Simulation summary

diffusion of Co along the Σ9 (114)[1$\bar{1}$0] symmetric tilt grain boundary of fcc Cu | RPBE (remark: the same calculation in r2SCAN missed its lab check) | energy change on segregation from the lowest-energy site in bulk Cu (negative if energetically favourable): 0.01 eV